First-principles data

CdY$_4$Se$_7$ (Cm) by DFT-PBEsol => transverse wave speed c$_T$ in a polycrystalline solid 2.285 km/s, Debye temperature derived from elastic moduli 261.0 K
Be2Cd3STe4 (Imm2) by MACE-MPA-0 (machine-learned potential) => transverse wave speed c$_T$ in a polycrystalline solid 1.867 km/s, Debye temperature derived from elastic moduli 204.5 K